Computed values

1. vacuum-separated HfO2 (001) slab containing 4 cation planes and constructed from the tetragonal structure (space group P42/nmc), indexed on a 3.6 × 3.6 × 5.2 Å cell, bare: r²SCAN+rVV10 (remark: not checked against measurements) energy of the uncleaved crystal above the bulk monoclinic phase (space group P21/c) 127.8 meV per cation
2. free-standing (001) slab of polar orthorhombic (Pca21) Hf0.5Zr0.5O2 with 6 cation layers, polar axis c, Hf and Zr in alternate planes, with 2 H2O taken up on each face per 26 Å² cell, faces named by its polarization as cut: r²SCAN+rVV10 (remark: not checked against measurements) energy of the uncleaved crystal above the bulk monoclinic phase (space group P21/c) 39.3 meV per cation
3. nonpolar o-phase (Pbcn) ZrO2 (100) film with 6 layers of metal ions and vacuum on both sides, indexed on a 5.0 × 5.6 × 5.2 Å cell, bare: LDA on r²SCAN+rVV10 geometries (remark: not checked against measurements) energy of the uncleaved crystal above the bulk monoclinic phase (space group P21/c) 198.1 meV per cation